First-principles data

hexagonal Ti2Cu3Al (space group P63/mmc), (10-10) surface plane, 8.5 Å slab | r2SCAN meta-GGA | average DOS within approximately ±0.2 eV of the Fermi level: 0.621 states/eV per atom | electron spin polarization in an energy window around EF: 14.95 % | largest atomic spin magnetic moment: 1.224 μB
Ag3Cu, (110) film, ~8 Å slab cut parallel to the {100} planes of the cubic parent structure | N12 (remark: doubtful) | average DOS within approximately ±0.2 eV of the Fermi level: 0.354 states/eV per atom
SrPdCuAsSb (space group P4/nmm), (100) surface, 4.5 Å film | PBEsol+DMFT | highest long-lived on-site d-electron moment in the paramagnetic (PM) phase: 0.019 μB | largest instantaneous d-shell magnetic moment: 0.652 μB | quasiparticle mass renormalisation: 1.006
GaB2P2Sb (space group P3m1), (11-20) surface, 9.0 Å film | DFT (PBEsol) | ionization potential (IP): 4.9 eV
monoclinic Ga4AlAsSb4 (space group Cm), neutral Sb antisite on the Ga site (site 2 of 4), periodic cell with 30 atoms | GW (G0W0 from HSE06) (remark: doubtful: the k-points may have missed a band edge, or a crossing of bands) | theoretical widest gap in the density of states around EF: 0.508 eV | theoretical occupied-unoccupied gap: 0.508 eV
rhombohedral Cd2Hg2STe3 (space group R3m) | PET-MAD-S 1.6 (machine-learned potential) | E_form: -0.4 eV per atom
trigonal Co2In3 (space group P-3m1), neutral In vacancy (11-fold site), periodic cell with 30 atoms | PBEsol+DMFT | highest long-lived on-site d-electron moment in the paramagnetic (PM) phase: 0.874 μB | largest instantaneous d-shell magnetic moment: 1.589 μB
Sc6Sn2O (space group P-3m1) | HSE06 hybrid DFT | theoretical VBM–CBM gap: 0.0 eV
B2NP (space group P-4m2) | DFT-LDA | theoretical VBM–CBM gap: 1.1 eV
Mg3CdZn3O7 (space group Cm), neutral O interstitial, 28-atom cell, from the pure elements | DFT-LDA (remark: doubtful: it includes the strain energy of another functional's geometry) | E_form: 0.6 eV
scheelite-type calcium molybdenum oxide (space group I41/a), Cr atom occupying a Mo lattice site, site fraction 1/4 | r2SCAN meta-GGA (remark: doubtful) | substitutional energy: 2.2 eV
cubic VCr4Al (space group F-43m), Mn atom occupying a Cr lattice site, site fraction 1/16 | r2SCAN meta-GGA | substitutional energy: -0.2 eV